Within r²SCAN, amorphous W64Ta24Cu12 (remark: a learned potential made the glass; this method failed its lab check) is found to have a total thermal conductivity (100 K) of 2.14 W/(m K), a total thermal conductivity (150 K) of 3.03 W/(m K), a total thermal conductivity (200 K) of 3.89 W/(m K), a total thermal conductivity (250 K) of 4.73 W/(m K), a total thermal conductivity (400 K) of 7.26 W/(m K) and a total thermal conductivity (500 K) of 8.97 W/(m K).